Ru2Co [P-3m1], Fe substituting for Ru, 1 in 18 by r2SCAN => lattice parameter along the a axis 2.647 Å, length of lattice vector c 6.361 Å, average bond length at the dopant site (12 nearest neighbors) 2.642 Å, relative change in volume per atom -0.388 %
Pt2Ti2SiGe [P4mm] by r2SCAN => lattice parameter along the a axis 3.815 Å, length of lattice vector c 6.442 Å, D_calc 10.39 g/cm^3, average nearest-neighbour interatomic distance 2.534 Å, average Ti nearest-neighbor distance 2.528 Å
orthorhombic CdHgZn₂Te₄ [Pmm2], Mg_Zn center, 1 out of 8 by r2SCAN => lattice parameter along the a axis 4.487 Å, b-axis length 8.968 Å, length of lattice vector c 6.390 Å, average bond length at the dopant site (4 nearest neighbors) 2.793 Å, relative change in volume per atom 1.056 %
tetragonal Ba₂TlNbO₆ [I4/m] by r2SCAN => lattice parameter along the a axis 5.939 Å, length of lattice vector c 8.480 Å
cubic Ir₃Sn₇ [Im-3m], Pt_Ir center, 1 out of 12 by r2SCAN => lattice parameter along the a axis 9.452 Å, average bond length at the dopant site (9 nearest neighbors) 2.842 Å, relative change in volume per atom 0.709 %
trigonal SnPt₂S₄Se₂ [P3m1] by r2SCAN+D3(BJ) => lattice parameter along the a axis 3.637 Å, length of lattice vector c 16.44 Å
MgAl2O4 [Cmcm], V substituting for Al, 1 in 12 by HSE06 => lattice parameter along the a axis 2.785 Å, b-axis length 9.192 Å, length of lattice vector c 9.394 Å, average bond length at the dopant site (6 nearest neighbors) 1.992 Å, relative change in volume per atom 1.194 %
rhombohedral Li₂OsCl₆ [R-3] by r2SCAN+rVV10 => lattice parameter along the a axis 6.159 Å, length of lattice vector c 17.05 Å, D_calc 3.705 g/cm^3, average nearest-neighbour interatomic distance 2.380 Å, mean interlayer spacing ⟨d⟩ 5.685 Å